- gas-phase electron–SnH₃(SH) collision process yielding the SnH₂(SH)⁺ fragment ion, a neutral H atom and 2 free electrons: r2SCAN-D4//ωB97X-D3(BJ) (remark: not checked against measurements) thermochemical threshold energy at 0 K 10.34 eV
- bare wurtzite ZnO(10-10), ordered monolayer of the phosphonic acid C18H39O3P (R-PO(OH)2 → RPO3H* + H*, R = octadecyl, H* on a surface anion), 2.98 × 10¹⁴ molecules/cm², 1 per cell: rev-vdW-DF2 (remark: this kind of calculation missed its lab check; such changes were mostly too negative) change in work function on coating (the step in the vacuum level, with no band bending) -0.56 eV
- Σ37 (743)[-111] symmetric tilt grain boundary in fcc Rh: r²SCAN (remark: this method missed its lab check) grain boundary energy 1.375 J/m², excess volume per area 0.26 Å
- a regular C-C bond with added 2 H near the interface of SiO2 on the polar faces of 4H-SiC (model 4), 1.1 Å into the 4H-SiC from interface 1, the Si face, (0001), of 4H-SiC against SiO2: r²SCAN (remark: one site in one model; the defect moves or rebonds away from this site; not checked against measurements) passivation reaction energy (negative if exothermic) exchanging atoms with H2 molecules (Fermi level at mid-gap of 4H-SiC) -0.08 eV
- transition state in the aqueous cleavage of the Ge-S bond of GeH2(OH)-SGeH3 (a cluster model of GeS2) by H3PO4, 3 further explicit waters, etchant at 1 mol/L, direct path with no adduct; at this point: Ge-O forms, Ge-S breaks and 2 H transfers: ωB97M-V/SMD//B3LYP-D4 Ge-S Wiberg bond order (bond to the leaving group) 0.34, intrinsic atomic orbital charge on the central Ge 1.07 e, intrinsic atomic orbital charge on the leaving S -0.53 e, Ge-O Wiberg bond order (forming bond) 0.50
- amorphous SiO2 with 4.1 OH per nm², C atom (in C2H6ClSi; bonded to 3 H and Si; one of 2 alike) of the adsorbed product of the step O-H* + SiMe3Cl → O-SiMe2Cl* + CH4, coverage 0.69 per nm²: PBEsol ΔSCF on r2SCAN+rVV10 geometries (remark: not checked against measurements; one small patch, and a learned potential made the glass; the surface is metastable, as it has a lower form; the product may have lower forms) core-level C 1s binding-energy shift (relative to C bonded to 3 H and Si in gaseous SiMe3Cl) -0.02 eV
- perovskite SrTiO3 with 1 Ba for Sr in 4 formula units, (001) film at +3% biaxial strain, space group Pm: LDA (remark: not checked against measurements; for one orientation of the dopants) calculated band gap 2.26 eV
- the reaction MoF5* → MoF4* + F* on Mo(110) precovered with 23.2 B per nm², 1.12 nm² cell: harmonic transition-state theory on r2SCAN+rVV10//rev-vdW-DF2 (remark: the same calculation in rev-vdW-DF2 missed its lab check on clean surfaces' barriers; an adsorbed state may be short-lived; a ligand has nearly left the adsorbed molecule; the saddle has no imaginary mode on a rigid slab) log10 of the backward rate constant in s⁻¹ (300 °C, per site at unit coverages) -0.5
- an N vacancy near the interface of SiO2 on the polar faces of GaN, 1.3 Å into the GaN from interface 1, the Ga face, (0001), of GaN against SiO2, at a site bonded to 4 Ga: HSE06 (remark: one site in one model; one charge is only metastable; this method missed its lab check; includes rebonding) vertical level above valence band of GaN (charge -3 to -2) 3.03 eV, relaxation energy after the vertical transition (charge -3 to -2) 1.19 eV, mass-weighted displacement ΔQ between the charge states (-2/-3) 9.2 amu^½ Å
- zinc-blende GaAs, bromine on the arsenic site, q = +2: r²SCAN displacement of Br from the lattice site 0.00 Å
- Ce-substituted Pca2₁ HfO₂, 12.5% of cation sites, (111) film, biaxial strain ε = 0%, one quasi-random cation arrangement in a Hf₂₈Ce₄O₆₄ cell: LDA (remark: not checked against measurements) mean static permittivity (at fixed strain) 23.9, static permittivity normal to the film (at fixed strain) 23.7, mean optical permittivity 5.52, static permittivity along the long axis a (at fixed strain) 21.1, static permittivity along b (at fixed strain) 25.7, static permittivity along the polar axis c (at fixed strain) 24.8
- free-standing (001) slab of polar orthorhombic (Pca21) HfO₂ with 6 cation layers, polar c axis, +3% in-plane biaxial strain, 1 OH⁻ on the P+ face and 1 H⁺ on the P− face per 28 Å²: r2SCAN+rVV10 (remark: not checked against measurements) mean bond length of OH bound to 2 cations (at the polarization's positive face) 2.28 Å, mean Bader charge of OH bound to 2 cations (at the polarization's positive face) -0.72 e
- ZnEt2 adsorbed on fluorinated bixbyite Y2O3(111), with 3.1 bridging F per nm², 0.52 intact molecules per nm²: r2SCAN+rVV10 net Bader charge on the adsorbate -0.09 e, vacuum level shift on adsorption 0.06 eV
- NO/TiN(100), clean surface, 0.86 intact molecules per nm²: r2SCAN+rVV10 net Bader charge on the adsorbate -1.13 e, work function change on adsorption 0.82 eV, magnitude of the adsorbate's Hirshfeld spin moment 0.00 μB
- Ge(100)-(2×1) with the dangling bond of each dimer atom saturated by H, gain peak (mostly the rock of CH3 bonded to N) in the infrared difference spectrum (after less before, reacting groups only, field normal to the surface, 20 cm-1 line width) of the step Ge-H* + SiMe3(NMe2) → Ge-NMe2* + SiHMe3, slab model with a cell area of 1.3 nm²: r2SCAN+rVV10 (remark: not checked against measurements; this method's intensities are noisy on Si and Ge, and weak ones by twofold or more; the product may have lower forms) infrared intensity gained (per cell, as that of one line of the same height) 1.4 km/mol
- anatase TiO₂ with 1 Ti replaced by Sn in a supercell of 8 formula units, (101) epilayer, biaxial strain +2%, SG Cm: r2SCAN+rVV10 (remark: not checked against measurements) strain energy relative to the stress-free cell 25.1 meV per formula unit, mean in-plane stress (positive if tensile) 5.6 GPa
- indium gallium zinc oxide in R3m, Ti_{Ga} center, ordered cell, defect charge +1, defect density 1e20 cm⁻³, scattering by free carriers not included: r2SCAN + T-matrix and Boltzmann transport (remark: this method missed its lab check on dopants that give free carriers; the defect's scattering is probably a little low; the real, disordered material conducts heat much less well) mean phonon-defect scattering rate (0.5 THz) 0.0043 ns⁻¹, mean phonon-defect scattering rate (1 THz) 0.060 ns⁻¹, mean phonon-defect scattering rate (1.5 THz) 0.27 ns⁻¹, mean phonon-defect scattering rate (2 THz) 0.90 ns⁻¹, mean phonon-defect scattering rate (3 THz) 25 ns⁻¹, mean phonon-defect scattering rate (4 THz) 11 ns⁻¹
- gas-phase ion-pair formation e⁻ + YEtCl2 → YEtCl⁺ (rearranged) + Cl⁻ + e⁻: CCSD(T)//ωB97X-D3(BJ) (remark: not checked against measurements) thermochemical threshold energy at 0 K 7.78 eV
- the reaction SiH3SiHSiH3* → SiH3SiH* + SiH3* on Si-terminated MnP-type RhSi(011) (axes b < a < c): rev-vdW-DF2 (remark: not checked against measurements; an adsorbate has partly split) reaction energy (each species adsorbed separately) -0.67 eV
- the reaction CpH* → (Cp)* + H* on Ni(111): rev-vdW-DF2 (remark: not checked against measurements) reaction energy (each species adsorbed separately) -0.65 eV
- otherwise H-covered GaN(0001)-2×2 with N adatoms, reaction CH3* + H* → CH4(g) (recombinative desorption) at an adatom and the nearest rest atom (N-CH3 and Ga-H), 1.05 nm² cell: r2SCAN+rVV10 (remark: not checked against measurements) reaction energy (to the separated products) 1.94 eV, reaction energy (to the adsorbed products, before desorption) 1.57 eV, desorption energy of the gaseous product 0.37 eV
- gaseous NiPr⁺, doublet, rearranged, cation of: isopropylnitrene: ωB97X-D3(BJ) Hirshfeld charge on the N atom 0.07 e, Hirshfeld spin population on the N atom 0.69
- polar orthorhombic (Pca21) ZrO2 with Sc on 9.38% of the cation sites and V on 9.38% of the cation sites, stress-free, one quasi-random Zr26Sc3V3O64 cell, single domain, axis 1 the long one and 3 along the polarization as counted from fluorite: r²SCAN (remark: not checked against measurements) piezoelectric constant d31 -3.2 pm/V, piezoelectric constant d32 -1.8 pm/V, piezoelectric constant d15 -12.5 pm/V, piezoelectric constant d24 -0.5 pm/V
- (111) face of bare copper, ordered monolayer of the alkyne C10H18 (R-C≡CH → RCC* + ½ H2, R = octyl), 4.55 × 10¹⁴ molecules/cm², 1 per cell: rev-vdW-DF2 (remark: this kind of calculation missed its lab check; such tilts were far too large) tilt of the tails from the surface normal 42 degrees
- rock-salt MgO supercell with 1 of its 16 Mg atoms replaced by Be, (001) film clamped to the lattice of TiN, space group Cm, pseudocubic axes a ≤ b, single domain at 0 K and fixed strain: r2SCAN+rVV10 with PBEsol's Born charges and ε∞ (remark: this method missed its lab check; r2SCAN+rVV10 misses the rise in permittivity seen in real (Be,Mg)O films) lowest principal static permittivity 8.97, middle principal static permittivity 10.7, highest principal static permittivity 11.0
- o-HfO₂:Zr (Pca2₁, 75% of cations) with the dopants filling successive neighbouring cation planes stacked along [010], mechanically free, Zr₂₄Hf₈O₆₄ cell, monodomain, long axis as 1, polarization as 3, sign of P taken from the fluorite reference: LDA (remark: not checked against measurements) piezoelectric constant e33 -1.71 C/m², piezoelectric constant e31 -1.23 C/m², piezoelectric constant e32 -1.62 C/m², piezoelectric constant e15 -0.18 C/m², piezoelectric constant e24 0.76 C/m²
- LiRuGa2 in Fm-3m, (110) top surface, current along [1-10], single crystal with fully diffuse surfaces: r2SCAN + a Boltzmann size-effect model (remark: not checked against measurements; its bulk resistivity comes from a calculation that missed its lab check) square-wire resistivity at 295 K (5 nm wide) 39.7 μΩ cm, square-wire resistivity at 295 K (10 nm wide) 31.1 μΩ cm, square-wire resistivity at 295 K (20 nm wide) 27.0 μΩ cm
- gas-phase ion-pair formation e⁻ + HiPr-fmd → CH3CHNHCHNCH(CH3)2⁺ + CH3⁻ + e⁻, parent molecule: N,N'-diisopropylformamidine: B2GP-PLYP-D3(BJ)//ωB97X-D3(BJ) (remark: not checked against measurements) thermochemical threshold energy at 0 K 9.12 eV
- hexagonal 2H-MoS₂ (P63/mmc) with Mo sites 4.17% occupied by Nb (7.7×10²⁰ dopants/cm³), non-SOC calculation, bulk layered phase, ordered array of charge-neutral dopants, undoped lattice constants from r2SCAN+rVV10: r2SCAN on r2SCAN+rVV10 geometries (remark: not checked against measurements) dopant scattering potential for holes (rms matrix element times cell volume, between states 0.66 Å⁻¹ apart and 0.62 eV from the band edge) 81 eV Å³
- clean β-Si₃N₄(101̄0) surface, Hf atom (in Cl2Hf; bonded to 2 Cl, and to 3 N of the surface) of reacted HfCl4 (split into Cl2Hf (on N and Si) and 2 × Cl (on Si)), 0.76 nm⁻² coverage: r2SCAN+rVV10 (remark: other products may be lower) shortest bond length Hf-Cl 2.32 Å, longest bond length Hf-Cl 2.73 Å, shortest bond length Hf-N (to the surface) 2.00 Å, longest bond length Hf-N (to the surface) 2.35 Å, height above the adsorbate-free surface's top heavy atom 1.4 Å
- amorphous In-Ga-Zn oxide (In:Ga:Zn = 1:1:4), Ga atom (bonded to 4 O; 3.95 Å from the defect) at an O vacancy holding two H (charge +2; as one H on metal and a hydroxyl; the missing O was bonded to 2 Ga and 1 Zn; nearest metals Ga at 1.8 Å, Zn at 1.9 Å, Ga at 2.0 Å, Ga at 3.2 Å and Ga at 3.4 Å): r²SCAN (remark: such values missed their lab check; a learned potential made the glass) quadrupole coupling C_Q of ⁷¹Ga -25.8 MHz, field-gradient asymmetry η 0.51
- the gas-phase dissociative ionization e⁻ + CuCp(C2Me2) → CuCp⁺ + MeC≡CMe + 2 e⁻, C2Me2: 2-butyne: PBE0-D3(BJ)//ωB97X-D3(BJ) (remark: not checked against measurements) thermochemical threshold energy at 0 K 9.19 eV